formula & space group & system & method & remark & volume [Å³/atom] \\
\hline
ZrPbSr2O6 & P4/mmm & P = 4.5 GPa & DFT (PBEsol) & - & 14.2 \\
Pb2TeS & R-3m & - & r2SCAN meta-GGA & - & 30.5 \\
Ba3SiS & P3m1 & P = 2 GPa & DFT (PBEsol) & doubtful & 34.2 \\
Sb2Cr2O7 & Fd-3m & - & PBE+U & - & 12.3 \\